DFT results

We ran r2SCAN on Mg4Na (I-4, No. 82) and found that its calculated Eg is 0.00 eV.

When ErMg2O5Sc (Pbam, No. 55) (no spin) is calculated with r2SCAN+U (remark: 4f levels left out), the calculated Eg is 4.29 eV.

When MgNiPtS4Zn (Pc, No. 7) is calculated with r2SCAN+rVV10, the max. atomic moment is 1.36 μB, the volume magnetization μ0M is 0.00 T and the FM stabilisation energy against the most favourable competing order is -41 meV per magnetic atom.

When MgSnTe4Tl2 (C2/c, No. 15) is calculated with r2SCAN+rVV10, the average volume per atom is 36.7 Å³/atom.